compound  system  functional  remark  difference in vacuum energy level, positively poled face minus negatively poled face [eV]
slab model of the orthorhombic Pca21 HfO2 (111) surface (free-standing, 5 cation layers)  polar axis along c, 4 H2O adsorbed on each surface and 1 H⁺ transferred from the positive to the negative surface per 45 Å² cell  r²SCAN on r²SCAN+rVV10 geometries  not checked against measurements; some molecules are loosely bound and turn easily; sensitive to the arrangement of H  1.00